compound, space group, case, theory, remark, surface formation energy [J m-2]
La3Rh2In3, C2/m, "(0 1 0) slab, 4.8 Å thick film", DFT-HSE06, doubtful: it includes the strain energy of another functional's geometry, 1.1
In3Se, R-3m, "(11-20) surface, 3.9 Å film", vdW-DF3-opt1, doubtful: it includes the strain energy of another functional's geometry, 0.5
V3Au2, I4/mmm, "(1 1 0) slab, 6.5 Å thick film", HISS, doubtful: it includes the strain energy of another functional's geometry, 1.9
hexagonal Laves phase GdOs2, -, "(10-10) slab, 13.7 Å thick film", MACE-MPA-0 (machine-learned potential), -, 1.8
Ta4NbC5, I4/m, "(0 0 1) slab, 6.7 Å thick film", HSE12s, doubtful: it includes the strain energy of another functional's geometry, 1.7
InPd4Sb3, Imm2, "(0 1 0) slab, 16.8 Å thick film", r2SCAN+SOC, doubtful: it includes the strain energy of another functional's geometry, 1.1
Ta3Mo5, I4/mmm, "(1 0 0) slab, 4.5 Å thick film", DFT-HSE06, doubtful: it includes the strain energy of another functional's geometry, 3.1
Co3Ga2Ge2, Immm, "(1 0 0) slab, 9.7 Å thick film", DFT-r2SCAN, -, 1.3